Computed values

Calculations on a neutral missing Se atom (VSe) (site 4 of 5) in ordered HfSnS$_{1.5}$Se$_{2.5}$ [Pm] (24-atom supercell, referenced to the pure elements) with r2SCAN (remark: doubtful: it includes the strain energy of another functional's geometry) yield a ΔE$_f$ of 1.97 eV.
With MACE-MPA-0+D3(BJ) (machine-learned potential), we obtain for neutral antisite S on the Sb sublattice (SSb) (next to 2 S and 4 Te) in ordered Sb$_2$S$_{1.5}$Te$_{1.5}$ [P1] (40-atom supercell, referenced to the pure elements) a ΔE$_f$ of 0.93 eV.
Calculations on neutral antisite Ni on the Al sublattice (NiAl) (next to 8 Al and 4 Ni) in NiAl$_5$ [P2/m] (in the aluminum-rich limit, using a cell of 36 atoms) with WC (remark: doubtful: it includes the strain energy of another functional's geometry) yield a ΔE$_f$ of -0.18 eV.
Calculations on a neutral Al-on-Se antisite in Al2SeS [P-6m2] (32-atom cell, from the pure elements) with LDA yield a ΔE$_f$ of 4.02 eV.
With LDA, we obtain for a neutral missing Te atom (VTe) in Zn$_3$SeTe$_2$ [I$\bar{4}$m2] (30-atom supercell, referenced to the pure elements) (remark: doubtful: it includes the strain energy of another functional's geometry) a ΔE$_f$ of 3.26 eV.
Calculations on a neutral missing Tl atom (VTl) in Na$_6$TlBi [R$\bar{3}$m] (32-atom supercell, referenced to the pure elements) with PET-OMat-S (machine-learned potential) yield a ΔE$_f$ of 0.48 eV.
With r2SCAN+D3(BJ), we obtain for the neutral O self-interstitial (O$_{i}$) in rutile germanium oxide [P4$_2$/mnm] (in the germanium-rich limit, using a cell of 48 atoms) a ΔE$_f$ of 6.93 eV.
Calculations on the neutral Ga self-interstitial (Ga$_{i}$) in ordered In$_{0.8}$Ga$_{0.2}$Sb [R3m] (30-atom supercell, referenced to the pure elements) with PBEsol yield a ΔE$_f$ of 1.10 eV.
With MACE-MPA-0 (machine-learned potential), we obtain for a neutral missing Ga atom (VGa) (next to 4 P) in ordered GaP$_{0.5}$As$_{0.5}$ [R3m] (32-atom supercell, referenced to the pure elements) a ΔE$_f$ of 2.96 eV.
Calculations on a neutral O vacancy in KTaO3 [Pm-3m] (40-atom cell, from the pure elements) with PBEsol (remark: doubtful) yield a ΔE$_f$ of 6.17 eV.
With PBE+D3(BJ), we obtain for neutral antisite S on the Mo sublattice (S$_{Mo}$) in MoVS$_3$Te [P3m1] (24-atom supercell, referenced to the pure elements) a ΔE$_f$ of 3.90 eV.
Calculations on a neutral Sn-on-Nb antisite in A15 Nb3Sn [Pm-3n] (32-atom cell, Sn-rich) with r2SCAN yield a ΔE$_f$ of 0.06 eV.
Calculations on a neutral missing Si atom (VSi) in FeB-type titanium monosilicide [Pnma] (in the silicon-rich limit, using a cell of 32 atoms) with r2SCAN yield a ΔE$_f$ of 2.89 eV.
With MACE-MPA-0 (machine-learned potential), we obtain for a neutral missing Cd atom (VCd) in cubic cadmium selenide [F$\bar{4}$3m] (in the selenium-rich limit, using a cell of 32 atoms) a ΔE$_f$ of 0.68 eV.
With rev-vdW-DF2, we obtain for a neutral missing N atom (VN) (site 1 of 3) in HfZrTiN$_3$ [Imm2] (30-atom supercell, referenced to the pure elements) (remark: doubtful: it includes the strain energy of another functional's geometry) a ΔE$_f$ of 3.55 eV.
With PBEsol, we obtain for a neutral missing C atom (VC) in HfTaC$_2$ [R$\bar{3}$m] (28-atom supercell, referenced to the pure elements) a ΔE$_f$ of 0.94 eV.